Simulation summary

Lu_Hf in monoclinic hafnia (P21/c) (charge 0, spin 1/2, about C1 symmetry, nucleus: Lu with 7 O at 2.14 to 2.33 Å, part of the defect, 2.25 Å from the atom with the most spin) was studied in DD-PBE0 on HSE06 geometries (remark: a lower, rearranged state exists; the isotropic part lacks core polarization), where its isotropic ¹⁷⁵Lu hyperfine coupling a equals -32.2 MHz and its anisotropic ¹⁷⁵Lu hyperfine constant b (A∥ = a + 2b) equals -0.94 MHz.